Calculations on the recoil ejection of Ge from the surface of Cl-passivated 2×1 Ge(100) surface with each dimer atom capped by a single Cl (single MD trajectory, 10.42 eV outward normal recoil of Ge (4 Ge-Ge surface bonds, depth 3.28 Å below the top atom), cell area 1.28 nm², 0 K) with r2SCAN molecular dynamics yield a net upward shift of the germanium atom 100.35 fs into the trajectory of 3.53 Å, a net upward shift of the germanium atom 120.03 fs into the trajectory of 4.02 Å, a net upward shift of the germanium atom 141.93 fs into the trajectory of 4.51 Å, a net upward shift of the germanium atom 171.52 fs into the trajectory of 5.07 Å, a net upward shift of the germanium atom 202.78 fs into the trajectory of 5.56 Å and a net upward shift of the germanium atom 238.51 fs into the trajectory of 6.02 Å.